DFT results

TaWN2 (P-6m2); DFT (PBEsol); volume: 10 Å³/atom